Calculated properties

When trigonal Pd2RuW2Si4 [P3m1, no. 156] is calculated with OFR2, the near-Fermi-level density of states (DOS, window half-width ≈ 0.2 eV) is 0.387 states/eV per atom.
We ran HSE03 on trigonal Ag2CaS2 [P-3m1, no. 164] (under an applied pressure of 5 GPa) and found that its calculated E_gap is 1.8 eV.
When cubic ZnAg2Sc [Fm-3m, no. 225] is calculated with mBEEF, the formation energy is -0.3 eV/atom.
We ran PBEsol on monoclinic AuP3O8 [C2/m, no. 12] and found that its median optical excitation energy is 10.78 eV.
We ran r²SCAN on tetragonal ZrHf2SiO8 [P-42m, no. 111] and found that its volume is 10 Å^3/atom.
We ran HSE06 on bcc elemental gallium [Im-3m, no. 229] and found that its near-Fermi-level density of states (DOS, window half-width ≈ 0.2 eV) is 0.340 states/eV per atom and its average Fermi velocity is 19.53 10⁵ m/s.
We ran HSE06 on Ba2LaTaO6 [P21/c] (+2.4% biaxial strain in the (010) plane, other dimensions held) and found that its mean nearest-neighbour distance is 2.211 Å, its shortest center-to-vertex distance in the La coordination polyhedron is 2.408 Å and its maximum distance from La to its first-shell neighbors is 2.455 Å.
When SmSF [P4/nmm] (at 4 GPa) is calculated with mTASK, the net magnetization is 1.7 μ_B/atom.
We ran LAK on monoclinic AlGaNSb [P2/m, no. 10] (remark: doubtful: it includes the strain energy of another functional's geometry) and found that its formation energy is -0.1 eV/atom.
When tetragonal oxygen [P41212, no. 92] is calculated with LDA, the calculated E_gap is 0.6 eV.
When orthorhombic In3S4 [Cmmm, no. 65] ([010] axis strained uniaxially by -2%) is calculated with vdW-DF-cx (remark: doubtful), the energy relative to the unstrained structure is 2.954 meV per atom.
We ran LDA on rhombohedral In6Se3S2 [R-3m, no. 166] and found that its near-Fermi-level density of states (DOS, window half-width ≈ 0.4 eV) is 0.223 states/eV per atom.